First-principles data

formula	case	method	remark	result
clean Cu(111) surface	one impact of a neutral 50 eV Ar atom, incident along the normal, on a line that passes 0.71 Å from Cu at the top and 1.90 Å from Cu at the top, slab at 0 K	r2SCAN molecular dynamics	not checked against measurements; one trajectory, not a mean	number of the slab's bonds left broken (between the atoms that remain, after relaxing) 10; number of new bonds in the slab (between the atoms that remain, after relaxing) 5
clean W(100) surface	one impact of a neutral 15 eV He atom, incident along the normal, on a line that passes 1.27 Å from W at the top and 1.01 Å from W 1.5 Å below the top, slab at 0 K	r2SCAN molecular dynamics	not checked against measurements; one trajectory, not a mean	number of the slab's bonds left broken 0.00
graphite(0001)	one impact of a neutral 5 eV Ar atom, incident at 45° from the normal, on a line that passes 1.90 Å from C at the top and 0.92 Å from C at the top, slab at 0 K	r2SCAN molecular dynamics	not checked against measurements; one trajectory, not a mean	number of the slab's bonds left broken 0.00
clean Pt(111) surface	one impact of a neutral 14.3 eV Xe atom, impact at 45° to the surface normal on a slab at 0 K, incoming line at perpendicular distances of 1.63 and 1.95 Å from two uppermost Pt atoms	r2SCAN molecular dynamics	not checked against measurements; one trajectory, not a mean	number of the slab's bonds left broken 0.00
Si(100)-(2×1) with Br-saturated dimers (1 Br on each dimer Si)	one impact of a neutral 15 eV Ar atom, incident along the normal, on a line that passes 0.93 Å from Br 2.1 Å above the top and 0.70 Å from Si at the top, slab at 0 K	r2SCAN molecular dynamics	not checked against measurements; one trajectory, not a mean	number of the slab's bonds left broken (between the atoms that remain, after relaxing) 2; number of new bonds in the slab (between the atoms that remain, after relaxing) 2
clean Mo(110) surface	one impact of a neutral 15 eV Ar atom, incident along the normal, on a line that passes 0.87 Å from Mo at the top and 0.84 Å from Mo 2.1 Å below the top, slab at 0 K	r2SCAN molecular dynamics	not checked against measurements; one trajectory, not a mean	number of the slab's bonds left broken 0.00
clean Si₀.₅Ge₀.₅(100) with the p(2×2) buckled-dimer reconstruction	one impact of a neutral 25 eV Ar atom, incident along the normal, aimed at a point 0.1 Å from the highest atom, which is Ge, on a line that passes 0.09 Å from Ge at the top and 1.84 Å from Ge 1.7 Å below the top, slab at 0 K	r2SCAN molecular dynamics	not checked against measurements; a longer run might end differently; one trajectory, not a mean	number of the slab's bonds left broken (between the atoms that remain, after relaxing) 9; number of new bonds in the slab (between the atoms that remain, after relaxing) 15
reorganized amorphous Si₃N₄ network with fluorine and NH present	one impact of a neutral 50 eV Ar atom, incident along the normal, on a line that passes 1.77 Å from H 0.7 Å above the top and 1.30 Å from N at the top, slab at 0 K	r2SCAN molecular dynamics	not checked against measurements; a longer run might end differently; one trajectory, not a mean; a learned potential made the glass	number of the slab's bonds left broken (between the atoms that remain, after relaxing) 3; number of new bonds in the slab (between the atoms that remain, after relaxing) 5
rearranged form of amorphous SiO2 with F	one impact of a neutral 25 eV H atom, incident along the normal, aimed at a point 0.1 Å from the highest Si atom, on a line that passes 0.89 Å from F 0.8 Å above the top and 0.10 Å from Si 0.4 Å below the top, slab at 0 K	r2SCAN molecular dynamics	not checked against measurements; one trajectory, not a mean; a learned potential made the glass	number of the slab's bonds left broken 0.00